Task: estimate the GGA-PBEsol result for Cs4Pd2Te3Se [Pm] (remark: doubtful: the cell and its end members may not have kept one structure).
Answer: mixing energy relative to Cs2PdTe2 and Cs2PdSe2 in the Pbam structure 5.849 meV per atom